DFT results

At the r2SCAN level, zirconium substituting for zinc (Zr_Zn) in wurtzite zinc oxide (charge +2, atom: Zn with 4 O at 1.93 to 2.08 Å, 3.3 Å from the defect) shows a QTAIM atomic charge of Zn in the ground state of 1.27 e and a Bader charge difference Δq of Zn (defective minus pristine crystal) of 0.00 e.

At the r2SCAN on r2SCAN+rVV10 geometries level, a surface Zn atom (bonded to 3 O, and to C of the adsorbate; 1.6 Å below the adsorbate-free surface's top heavy atom) beside intact adsorbed InEt3 on pristine surface of amorphous InGaZnO4 (areal coverage of 0.86 per square nanometer) (remark: one small patch, and a learned potential made the glass; at best metastable, as a reacted form is lower) shows a Q_Bader of Zn (ground state) of 1.24 e and a Bader charge of Zn with the core hole (hole charge included) of 1.75 e.